Ho<sub>4</sub>Sb<sub>3</sub> [I-43d] by r2SCAN+rVV10 => unscreened Drude plasma frequency ħω_p 2.39 eV, first (lowest) plasmon energy 15.61 eV, solar absorptivity of the opaque material 54 %, luminous transmittance T<sub>lum</sub> for a 10 nm thin film 43 %, average interband ε₂ between 800 and 2500 nm 22
monoclinic thallium holmium thulium selenide Tl3Ho2TmSe6 [#12] by HSE06 hybrid DFT (remark: 4f levels left out) => computed bandgap energy 1.64 eV